crystal & space group & theory & result \\
\hline
Co$_{5}$Pt$_{4}$ & I4/mmm & r²SCAN & unscreened Drude plasma energy 5.68 eV; minimum unscreened plasma energy over polarizations 5.53 eV; Q$_{LSP}$ (−ε′/ε″) at 633 nm 0.55; fraction of incident sunlight absorbed by an opaque specimen 28 %; VLT (10 nm film) 17 %; mean interband ε″ (800–2500 nm) 55 \\
Zr6MnGe2 & P-62m & r²SCAN & average partial charge on zirconium by Bader partitioning 0.98 e; average partial charge on manganese by Bader partitioning -1.98 e; average partial charge on germanium by Bader partitioning -1.94 e \\
Ti$_{2}$Co$_{3}$Zn & P4/mmm & r²SCAN & L* 78; a* -3; b* coordinate in CIELAB colour space 0.00; CIE 1976 a,b chroma 3 \\
CaGe$_{2}$P$_{2}$ & P4$_{2}$mc & r²SCAN & conduction-band effective mass parallel to the ab plane 0.30 m_e; electron effective mass along c 3.0 m_e \\